Simulation summary

Crystal & Case & Method & Remark & Result \\
\hline
low-cristobalite SiO$_2$(101) (single-silanol coverage: 4.9 nm⁻²) & band of the skeletal bend at C bonded to three C and Ru (the 3rd highest in wavenumber of 4 such; 2 modes per cell) at the reacting site after the step O-H* + Ru(EtCp)(dmpd) → O-Ru(dmpd)* + EtCpH (dmpd = 2,4-dimethylpentadienyl), cell area 1.6 nm² & r²SCAN+rVV10 & such values missed their lab check in r2SCAN+rVV10; the product may have lower forms & harmonic wavenumber of the band's lowest mode 538 cm-1; harmonic wavenumber of the band's highest mode 560 cm-1 \\
intergranular diffusion of O along the Σ5 (210)[001] symmetrical tilt boundary in fcc Au & - & DFT-PBEsol & the same calculation in r2SCAN missed its lab check & migration barrier of the interstitial O (along [001]) 0.25 eV; migration barrier of the interstitial O (along [1-20]) 0.32 eV \\
pristine GaN(10$\bar{1}$0) & surface Ga atom (bonded to 3 N, and to Cl of the adsorbate; 0.1 Å below the adsorbate-free surface's top heavy atom; one of 2 alike) beside intact adsorbed TiCl4, θ = 1.01 nm⁻² & r²SCAN+rVV10 & partly dissociated, with a bond stretched by over 18% & shortest bond length Ga-N 1.89 Å; longest bond length Ga-N 1.97 Å; bond length Ga-Cl (to the adsorbate) 2.29 Å \\
a Ge dangling bond (backed by three Ge) near the interface of GeO2 on Ge(001) & 1.5 Å into the Ge from interface 2, total charge 0, reaction: Ge-H → H in one of that atom's back bonds & r²SCAN + harmonic transition-state theory & one path at one site in one model; only H's modes are counted, with one too many at the saddle; no tunnelling; not checked against measurements & kinetic isotope effect on the forward rate, hydrogen over deuterium (at 125 °C) 1.3; kinetic isotope effect on the forward rate, hydrogen over deuterium (at 400 °C) 1.1; kinetic isotope effect on the reverse rate, hydrogen over deuterium (at 125 °C) 1.0; kinetic isotope effect on the reverse rate, hydrogen over deuterium (at 400 °C) 1.0 \\
amorphous oxide with a metal composition of In:Ga:Zn = 3:1:2 & H atom (neighbours Ga at 1.66 Å (which has 4 O), Zn at 1.70 Å (4 O); nearest O at 2.46 and 2.56 Å) at an O vacancy holding two H (charge 0; as two H on metals; the missing O was bonded to 2 In, 1 Ga and 1 Zn; nearest metals In at 2.0 Å, In at 2.2 Å, Ga at 2.3 Å, Zn at 2.8 Å and Ga at 3.3 Å) & DFT (r2SCAN) & such values missed their lab check, which had only other elements; a learned potential made the glass; includes a lasting rearrangement of the glass & quadrupole coupling C_Q of ²H 0.085 MHz; field-gradient asymmetry η 0.15 \\
an intermediate of the gas-phase ligand exchange YCl3 + AlI3 → YCl2I + AlClI2 & singlet, with both the old and the new bonds & PW6B95-D3(BJ)//ωB97X-D3(BJ) & not checked against measurements & enthalpy at 298 K relative to the separated reactants -169.0 kJ/mol \\
amorphous oxide with a metal composition of In:Ga:Zn = 3:2:1 & Zn atom (bonded to 4 O; 3.80 Å from the defect) at an O vacancy holding two H (charge +2; as one H on metal and a hydroxyl; the missing O was bonded to 1 In, 1 Ga and 1 Zn; nearest metals Zn at 1.9 Å, Ga at 1.9 Å, In at 2.3 Å, Ga at 3.3 Å and In at 3.7 Å) & DFT (r2SCAN) & such values missed their lab check; a learned potential made the glass & quadrupole coupling C_Q of ⁶⁷Zn -18.4 MHz; field-gradient asymmetry η 0.86 \\
zinc-blende gallium phosphide & (Si$_{Ga}$–v$_{P}$) defect complex, charge -1, spin 1/2, about C1 symmetry, nucleus: Ga with 3 P at 2.39 to 2.41 Å, with the most spin & DD-PBE0 on HSE06 geometries & a lower, rearranged state exists & net spin on the atom (in its Voronoi cell) 0.368 electrons \\